Formula  System  Method  Remark  Result
atomic Cl on the Si/Ti-terminated C54-TiSi2(131) surface  cell axes ordered a < b < c, 1.4 Cl/nm², global-minimum site  rev-vdW-DF2  this method missed its lab check on pure metals  adsorption energy (Cl taken from gaseous HCl minus ½ H2, negative if exothermic) -2.02 eV
clean GaAs(001) with the β2(2×4) reconstruction  reaction InCl(g) → InCl* (adsorption of a growth species), 2.55 nm² supercell  r2SCAN+rVV10  not checked against measurements  adsorption energy (negative if bound) -1.68 eV